First-principles data

According to rev-vdW-DF2//r²SCAN+rVV10, the reaction O-H* + MoCl5 → O-MoCl4* + HCl (with that O pulled off the surface) on hydroxylated monoclinic HfO2(-111), with 2.3 terminal OH and 2.3 bridging OH per nm² (1.31 nm² cell) (remark: r2SCAN+rVV10 missed its lab check on barriers; a lower path may exist; includes a rearrangement of the surface; other bonds change too) has an activation barrier from the adsorbed state of 1.29 eV.

At the rev-vdW-DF2//r²SCAN+rVV10 level, the reaction C2H5S* → C2H5* + S* at a full inhibitor layer of diethyl sulfide (bound by Et2S → C2H5S* + C2H5*; 2.2 per nm²) on bare TiN(100) (1.78 nm² cell) (remark: r2SCAN+rVV10 missed its lab check on layers' densities and losses; the reference surface relaxed to a lower form) shows a barrier height of 1.70 eV.